First-principles data

According to PBEsol, a substitutional Be impurity at the B site in cubic BN (charge -1) has a nearest-neighbor Be–N distance (4 N atoms) of 1.64 Å and a Be–N bond-stretching stiffness for each of the 4 N atoms closest to Be of 9.8 eV/Å².